We ran HSE06-D3(BJ)//r2SCAN+rVV10 on the reaction PH2C(CH3)3(g) → PHC(CH3)3* + H* (dissociative adsorption) at the two atoms of one dimer (bare Si and bare Si) on clean (001) surface of silicon with 2×1 periodicity (2.36 nm² simulation cell) (remark: not checked against measurements) and found that its adsorption energy before reaction (negative if bound) is -1.99 eV and its reaction energy (from the separated reactants to the product) is -2.60 eV.
When the reaction O-H* + SiMe3(NMe2) → O-SiMe3* + HNMe2 (first ligand exchange) on α-quartz SiO2(10-10) with 7.6 vicinal silanols per nm² (1.31 nm² simulation cell) is calculated with ωB97M-V//r2SCAN+rVV10 (remark: not checked against measurements), the adsorption energy before reaction (negative if bound) is -0.93 eV and the reaction energy (from the separated reactants to the separated products, at the best site found) is -0.90 eV.